Simulation summary

Task: estimate the ωB97X-D3(BJ) result for the gas-phase formation of BH2Br and SiH3Br from BHBr2 and SiH4 via ligand exchange.
Answer: entropy change from separated reactants to the transition state on the singlet potential energy surface at 298 K and 1 bar -144.3 J/(mol K) and ZPE contribution to ΔH‡ relative to the separated reactants on the singlet surface 12.4 kJ mol⁻¹

Task: estimate the DFT (r2SCAN) result for a freestanding 0.64 nm thick membrane with (100) surface orientation, made of W2N (I4_1/amd) (3 atomic layers thick, [010] transport at 300 K, states projected onto atom-centered spheres).
Answer: fraction of the ballistic conductance carried by layer 1 from the top (W/N) 40.0 % and fraction of the ballistic conductance carried by layer 2 from the top (W/N) 20.0 %

Task: estimate the r²SCAN on HSE06 geometries result for a fluorine–vacancy defect pair (F_O–V_O) in tetragonal GeO2 (q = 0, S = 1/2, approximately C_2v symmetry).
Answer: spin population summed over all F atoms 0.03 electrons, spin population summed over all Ge atoms 0.57 electrons and spin population summed over all O atoms 0.40 electrons

Task: estimate the rev-vdW-DF2 result for an ordered monolayer of the phosphonic acid C8H19O3P (R-PO(OH)2 → RPO3H* + H*, R = octyl, H* on a surface anion) on bare tetragonal SrTiO3(001), SrO-ended (1-molecule cell, 3.3 molecules/nm²) (remark: this kind of calculation missed its lab check; such changes were mostly too negative).
Answer: ΔΦ (vacuum level shift, no band bending) 1.91 eV

Q: What does DFT (r2SCAN) give for Co_Ru substitutional defect at the coincidence-site interface of RuAl(110) and TiN(111) with N termination of TiN (area per solute 1.64 nm², supercell with 13:21 surface cells, rotation angle 11.3°, in-plane strains in TiN of 1.7% and -1.2%) (remark: this method missed its lab check; an idealized interface, with no sites tried inside the TiN; may not be fully relaxed; the host has moments that may be an artifact)?
A: The Rice-Wang change in work of separation per solute atom, solute on the RuAl fracture surface (negative if embrittling) is 0.38 eV and the change in Griffith work of interfacial separation due to the solute, per unit area, solute on the RuAl free surface after cleavage is 0.04 J/m2.

Q: What does r²SCAN+rVV10 on rev-vdW-DF2 geometries give for an ordered monolayer of the phosphonic acid C11H26NO3P (R-PO(OH)2 → RPO3H* + ½ H2, R = 11-aminoundecyl) on Mo(110) (clean surface) (1-molecule cell, 3.58 molecules/nm²) (remark: this kind of calculation missed its lab check; such changes were mostly too negative)?
A: The overlayer-induced change in work function ΔW is -1.97 eV.

Q: What does PBEsol on HSE06 geometries give for Fe on La's site in hexagonal La2O3 (P-3m1) (charge +2, spin 7/2, about Cs symmetry) (remark: not a gapped ground state in this method)?
A: The spin population summed over all Fe atoms is 3.93 electrons, the spin population summed over all La atoms is 0.07 electrons and the spin population summed over all O atoms is 3.00 electrons.

Q: What does DFT (r2SCAN) give for an O atom (bonded to 1 In and 2 Ga; 2.59 Å from the defect) at an O vacancy (charge 0; the missing O was bonded to 3 In and 1 Ga; nearest metals In at 1.9 Å, In at 2.1 Å, In at 2.4 Å, Ga at 2.4 Å and Ga at 3.7 Å) in amorphous In-Ga-Zn oxide (In:Ga:Zn = 3:2:1) (remark: such values missed their lab check; a learned potential made the glass; it may ionize in a larger cell)?
A: The ¹⁷O quadrupolar coupling constant C_Q is 4.95 MHz and the η (EFG) is 0.79.

Q: What does rev-vdW-DF2 give for an ordered monolayer of the phosphonic acid C18H39O3P (R-PO(OH)2 → RPO3H* + ½ H2, R = octadecyl) on Ni(111) (clean surface) (1-molecule cell, 4.81 molecules/nm²) (remark: not checked against measurements)?
A: The monolayer formation energy per molecule from the uncoated substrate and the vapor (negative values favorable) is -2.85 eV, the SAM formation energy per area vs the unfunctionalized surface and gas-phase precursor (favorable when negative) is -13.7 eV/nm² and the φ (uncoated substrate) is 5.37 eV.

Task: estimate the rev-vdW-DF2 result for the band of the bend of CH bonded to two C and Zr (the 5th highest in wavenumber of 6 such; 2 modes per cell) at the reacting site after the step O-SiMe3* + ZrCp(NMe2)3 → O-Zr(C5H5)(NMe2)2* + SiMe3(NMe2) (earlier: SiMe3(NMe2) binds at O-H and loses NMe2 as HNMe2) on hydroxylated α-cristobalite SiO2(101) (single silanols, 4.9 OH/nm²) (1.6 nm² surface cell) (remark: not checked against measurements; the product may have lower forms).
Answer: infrared intensity per cell for polarization perpendicular to the surface 0.8 km/mol

Q: What does r²SCAN on HSE06 geometries give for mercury replacing silicon (Hg_Si) in zinc-blende SiGe (an ordered alloy, charge +1, spin 3/2, about Td symmetry, nucleus: Si with 4 Ge at 2.40 Å, 6.8 Å from the atom with the most spin, mean of 12 alike, the lower in isotropic coupling's size of 2 such) (remark: the ground state is unsure; probably depends on the cell's size; sensitive to the k-mesh)?
A: The N↑ − N↓ in the atom's Voronoi cell is 0.004 electrons.

Task: estimate the ωB97X-D3(BJ) result for gaseous RhH(C2H4)(GeH3)(acac) (acac: acetylacetonate).
Answer: μ_tot 2.21 D

Q: What does DFT (LDA) give for wurtzite ZnO containing 25 at.% cadmium relative to total cations (film orientation (0001), -2% biaxial strain, single quasi-random Zn36Cd12O48 supercell, lowest unconstrained path located for switching 48 formula units) (remark: not checked against measurements)?
A: The ferroelectric switching barrier is 69.5 meV per formula unit.

Q: What does HSE06 (partly with r²SCAN force constants) + T-matrix and Boltzmann transport give for substitutional potassium (K_Si) in Si-I (neutral, off-center K, 1 unpaired electron, defect concentration 1×10²⁰ cm⁻³) (remark: the same calculation in r2SCAN missed its lab check; leaves out scattering by the defect's spin or reorientation; from a small supercell, whose images affect the defect strongly; rough, as an atom is too loosely held to be harmonic)?
A: The phonon thermal conductivity at 200 K is 75.6 W/mK, the phonon thermal conductivity at 400 K is 45.2 W/mK and the phonon thermal conductivity at 600 K is 33.9 W/mK.

Task: estimate the DFT-PBEsol result for a copper interstitial (Cu_i) in sinoite (Si2N2O) (in the lowest-energy configuration along its migration path) (remark: not checked against measurements).
Answer: relaxation volume in charge state 0 4.2 Å3

Q: What does RPBE//r²SCAN+rVV10 give for the removal of one surface atom as GeBr2(g) on Ge(100)-(2×1):H (one H on each dimer atom) with 3.1 H per nm² replaced by Br (1.28 nm² supercell) (remark: not checked against measurements; an upper bound)?
A: The E_rem, lowest value among the sites found, any ligands sourced from the surface is 2.49 eV.